{"formula": "GaN", "case": "Bᵢ defect, charge state +3, free-carrier scattering neglected, defect concentration 1 × 10²⁰ cm⁻³, T = 300 K, RTA", "xc": "HSE06 (partly with r²SCAN force constants) + T-matrix and Boltzmann transport", "remark": "the same calculation in r2SCAN missed its lab check on dopants that give free carriers; the defect's scattering is probably a little low; from a small supercell, whose images affect the defect strongly", "phonon frequency (below which 50% of the heat is carried) [THz]": 1.4, "phonon mean free path (below which 50% of the heat is carried) [nm]": 970}
{"formula": "β-Ga₂O₃", "sg": "C2/m", "case": "Hᵢ defect, charge state +1, free-carrier scattering neglected, defect concentration 1 × 10²⁰ cm⁻³, T = 300 K, RTA", "xc": "HSE06 (partly with r²SCAN force constants) + T-matrix and Boltzmann transport", "remark": "the same calculation in r2SCAN missed its lab check on dopants that give free carriers; the defect's scattering is probably a little low", "phonon frequency (below which 50% of the heat is carried) [THz]": 2.2, "phonon mean free path (below which 50% of the heat is carried) [nm]": 77}
{"formula": "InP", "case": "As_In defect, charge state 0, defect concentration 1×10²⁰ cm⁻³, T = 300 K, within the RTA", "xc": "PBEsol (partly with r²SCAN force constants) + T-matrix and Boltzmann transport", "remark": "the same calculation in r2SCAN missed its lab check; from a small supercell, whose images affect the defect strongly", "phonon frequency (below which 50% of the heat is carried) [THz]": 1.0, "phonon mean free path (below which 50% of the heat is carried) [nm]": 120}
{"formula": "AsIn", "case": "S_As defect, charge state +1, free-carrier scattering neglected, defect concentration 1 × 10²⁰ cm⁻³, T = 300 K, RTA", "xc": "PBEsol (partly with r²SCAN force constants) + T-matrix and Boltzmann transport", "remark": "the same calculation in r2SCAN missed its lab check on dopants that give free carriers; the defect's scattering is probably a little low; the host's gap nearly or wholly closes in this functional", "phonon frequency (below which 50% of the heat is carried) [THz]": 0.96, "phonon mean free path (below which 50% of the heat is carried) [nm]": 330}